Calculated properties

Task: estimate the r2SCAN+rVV10 with HSE06 band edges result for a F-for-O substitution (F_O) in hafnium molybdate (P-31c) (on the 12i (0.05, 0.36, 0.8) site) (remark: further charges may be stable).
Answer: number of unpaired electrons in the +1 charge state 0.00 and number of unpaired electrons in the 0 charge state 1